Computed values

Crystal, Space group, Case, Theory, Remark, Substitutional energy [eV]
hexagonal Sc3Co2In4, #174, "Fe replacing Co (Fe_Co) (6-fold site), 1 in every 6 substituted", r2SCAN+rVV10, -, 0.7
orthorhombic Ca2CuGa3Al4, #21, "In replacing Ga (In_Ga) (5-fold site), 1 in every 9 substituted", GAM, -, 0.9
cubic CuSbTe, #198, "S replacing Te (S_Te), 1 in every 8 substituted", DFT-HSE06, doubtful: it includes the strain energy of another functional's geometry, 0.0
cubic Cu3N, -, "Na replacing Cu (Na_Cu), 1 in every 24 substituted", DFT (LDA), doubtful: it includes the strain energy of another functional's geometry, -0.3
monoclinic CaMnGe2O7, #5, "Pb replacing Ge (Pb_Ge), 1 in every 6 substituted", DFT-HSE06, -, 3.8
Nb4W2RuCu, R-3m, "Mo substituting for W, 1 in 8", r2SCAN+SOC, doubtful: it includes the strain energy of another functional's geometry, -0.3
A15 Nb3Sn, -, "Ca replacing Sn (Ca_Sn), 1 in every 8 substituted", DFT-HSE06, -, 4.1
hexagonal Ni2Ge, #189, "As replacing Ge (As_Ge) (site 1 of 2), 1 in every 9 substituted", DFT (LDA), doubtful: it includes the strain energy of another functional's geometry, 0.0